Computed values

Task: estimate the PBEsol on HSE06 geometries result for C on Al's site next to Ge on Al's site in α-Al2O3 in R-3c (charge -1, spin 1/2, about C3 symmetry, nucleus: Al with 6 O at 1.89 to 1.94 Å, 2.95 Å from the atom with the most spin) (remark: this charge is never the stable one; the isotropic part lacks core polarization).
Answer: ²⁷Al Fermi contact coupling A_iso -7.00 MHz and b(²⁷Al) = (A_∥ − A_iso)/2 1.24 MHz